Computed values

When NiCr2Te4 (space group #141) is calculated with GGA-PBEsol, the unit cell dimension a is 7.679 Å and the length of lattice vector c is 10.88 Å.
We ran r²SCAN on Sc4FeCo3 (space group #139) and found that its unit cell dimension a is 4.382 Å, its length of lattice vector c is 12.37 Å, its mass per unit volume is 5.765 g/cm3, its average nearest-neighbor distance ⟨dNN⟩ is 2.677 Å and its minimum nearest-neighbour distance is 2.673 Å.
We ran HSE on Sn substituting for Mg in MgC2 (space group P42/mnm) (1 in 8) and found that its unit cell dimension a is 4.016 Å, its length of lattice vector c is 5.076 Å, its avg. dopant–NN distance (2 neighbors) is 2.493 Å and its atomic volume change ΔΩ/Ω0 is 7.357 %.
When substitutional titanium on the hafnium site (Ti_Hf) (site 2 of 2) in Hf2Ta3VC6 (space group #156) (sublattice concentration 1/8) is calculated with r²SCAN, the unit cell dimension a is 3.165 Å, the length of lattice vector c is 15.35 Å, the avg. dopant–NN distance (6 neighbors) is 2.219 Å and the atomic volume change ΔΩ/Ω0 is -0.688 %.
When substitutional niobium on the zirconium site (Nb_Zr) (site 2 of 2) in Zr2WMoS8 (space group #6) (sublattice concentration 1/8) is calculated with r2SCAN+D3(BJ), the unit cell dimension a is 5.866 Å, the unit-cell parameter b is 3.325 Å, the length of lattice vector c is 12.27 Å, the avg. dopant–NN distance (6 neighbors) is 2.474 Å and the atomic volume change ΔΩ/Ω0 is -0.754 %.
When substitutional nickel on the copper site (Ni_Cu) in Cu3VSe4 (space group #215) (sublattice concentration 1/12) is calculated with r²SCAN, the unit cell dimension a is 5.575 Å, the avg. dopant–NN distance (4 neighbors) is 2.342 Å and the atomic volume change ΔΩ/Ω0 is -0.508 %.
We ran r²SCAN on SrCa2WN4 (space group Pmn21) and found that its unit cell dimension a is 7.799 Å, its unit-cell parameter b is 6.479 Å and its length of lattice vector c is 5.546 Å.
When Rb4KF5 (space group #87) is calculated with r²SCAN, the unit cell dimension a is 8.812 Å and the length of lattice vector c is 5.583 Å.
When substitutional tellurium on the germanium site (Te_Ge) (4-fold site) in titanite-type CaGe2O5 (space group #15) (sublattice concentration 1/8) is calculated with HSE, the unit cell dimension a is 6.677 Å, the unit-cell parameter b is 9.019 Å, the length of lattice vector c is 6.878 Å, the avg. dopant–NN distance (4 neighbors) is 1.955 Å and the atomic volume change ΔΩ/Ω0 is 2.237 %.
When O substituting for N in antiperovskite Cr3GaN (space group Pm-3m) (1 in 8) is calculated with r²SCAN, the unit cell dimension a is 3.794 Å, the avg. dopant–NN distance (6 neighbors) is 1.913 Å and the atomic volume change ΔΩ/Ω0 is 0.052 %.
When In3GaAs3Sb (space group Pmm2) is calculated with r²SCAN, the unit cell dimension a is 4.311 Å, the unit-cell parameter b is 8.666 Å and the length of lattice vector c is 6.103 Å.
We ran r²SCAN on substitutional lithium on the magnesium site (Li_Mg) (site 3 of 5) in Mg15Sc (space group #187) (sublattice concentration 1/45) and found that its unit cell dimension a is 6.400 Å, its length of lattice vector c is 10.24 Å, its avg. dopant–NN distance (12 neighbors) is 3.156 Å and its atomic volume change ΔΩ/Ω0 is -0.228 %.
When substitutional tantalum on the iron site (Ta_Fe) (12-fold site) in Fe3Al2Si3 (space group #2) (sublattice concentration 1/12) is calculated with r²SCAN (remark: doubtful), the unit cell dimension a is 4.657 Å, the unit-cell parameter b is 6.349 Å, the length of lattice vector c is 7.538 Å, the avg. dopant–NN distance (12 neighbors) is 2.655 Å and the atomic volume change ΔΩ/Ω0 is 4.576 %.
We ran HSE on CsAgS3 (space group C2/c) and found that its unit cell dimension a is 6.220 Å, its unit-cell parameter b is 13.77 Å, its length of lattice vector c is 7.733 Å, its mass per unit volume is 3.630 g/cm3, its average nearest-neighbor distance ⟨dNN⟩ is 2.428 Å and its interaxial angle β in the conventional cell is 111.4 °.
We ran r²SCAN on Br substituting for I in RbSr2O6I (space group R-3) (1 in 4) and found that its unit cell dimension a is 6.266 Å, its length of lattice vector c is 14.28 Å, its avg. dopant–NN distance (6 neighbors) is 1.802 Å and its atomic volume change ΔΩ/Ω0 is -2.029 %.
We ran r²SCAN on substitutional iridium on the rhodium site (Ir_Rh) (next to 1 Mn, 5 Rh and 8 Ti) in Ti4MnRh3 (space group #123) (sublattice concentration 1/12) and found that its unit cell dimension a is 2.984 Å, its length of lattice vector c is 12.81 Å, its avg. dopant–NN distance (14 neighbors) is 2.838 Å and its atomic volume change ΔΩ/Ω0 is 0.117 %.
When SrZn3 (space group #12) is calculated with r²SCAN, the unit cell dimension a is 9.805 Å, the unit-cell parameter b is 5.652 Å, the length of lattice vector c is 9.350 Å, the mass per unit volume is 5.825 g/cm3, the average nearest-neighbor distance ⟨dNN⟩ is 2.810 Å and the interaxial angle β in the conventional cell is 110.5 °.
When Cs2Sr2AsSb (space group #99) is calculated with r²SCAN, the unit cell dimension a is 5.591 Å and the length of lattice vector c is 8.627 Å.
When Cd substituting for Tl (site 1 of 2) in KNaTl2Br4 (space group P2/m) (1 in 8) is calculated with r²SCAN, the unit cell dimension a is 7.887 Å, the unit-cell parameter b is 4.544 Å, the length of lattice vector c is 8.076 Å, the avg. dopant–NN distance (6 neighbors) is 3.392 Å and the atomic volume change ΔΩ/Ω0 is 0.054 %.
We ran r²SCAN on substitutional titanium on the scandium site (Ti_Sc) (site 1 of 2) in Sc2Se3 (space group #15) (sublattice concentration 1/12) and found that its unit cell dimension a is 6.696 Å, its unit-cell parameter b is 11.49 Å, its length of lattice vector c is 6.611 Å, its avg. dopant–NN distance (6 neighbors) is 2.648 Å and its atomic volume change ΔΩ/Ω0 is -1.050 %.
When Mg3HgZn2Te6 (space group #156) is calculated with r²SCAN, the unit cell dimension a is 4.488 Å and the length of lattice vector c is 22.23 Å.
When Li substituting for Zn in Mg5Ag2Zn (space group Pbam) (1 in 4) is calculated with r²SCAN, the unit cell dimension a is 5.857 Å, the unit-cell parameter b is 11.21 Å, the length of lattice vector c is 4.609 Å, the avg. dopant–NN distance (8 neighbors) is 2.865 Å and the atomic volume change ΔΩ/Ω0 is 0.367 %.
When substitutional molybdenum on the titanium site (Mo_Ti) in L12 TiPt3 (space group #221) (sublattice concentration 1/8) is calculated with r²SCAN, the unit cell dimension a is 3.925 Å, the avg. dopant–NN distance (12 neighbors) is 2.790 Å and the atomic volume change ΔΩ/Ω0 is 0.351 %.
When AuCuSnBi (space group #156) is calculated with r²SCAN, the unit cell dimension a is 4.386 Å, the length of lattice vector c is 5.338 Å, the mass per unit volume is 10.98 g/cm3, the average nearest-neighbor distance ⟨dNN⟩ is 2.707 Å and the minimum nearest-neighbour distance is 2.604 Å.